r2SCAN+rVV10//rev-vdW-DF2 run on MoO2Cl2* decomposition to MoO2Cl* + Cl* over Mo/N-terminated β-Mo2N(001) (remark: this method puts whole depositions too far uphill) finished: reaction energy E_rxn, non-interacting separate adsorbates = 0.40 eV
optB88-vdW//r2SCAN+rVV10 run on SiOCH, modeled as methylated amorphous SiO2 with 2.8 Si-CH3 and 1.4 OH per nm², reaction MoF6 → MoF5* + F* (opening one of the surface's Si-O bonds), surface cell area 1.45 nm² (remark: not checked against measurements; one patch of a glass that a learned potential made; the slab may have a lower form) finished: final-state energy with products adsorbed, relative to reactants at infinite separation = -0.73 eV
optB88-vdW//rev-vdW-DF2 run on reaction CoCp(CO)* → Co(CO)* + (Cp)* on Co(0001) (remark: this method puts whole depositions too far uphill) finished: reaction energy E_rxn, non-interacting separate adsorbates = 0.49 eV
RPBE//rev-vdW-DF2 run on the reaction CHNH* → HCN* + H* on Al-terminated Al3Ta(110) (remark: not checked against measurements) finished: reaction energy E_rxn, non-interacting separate adsorbates = 0.82 eV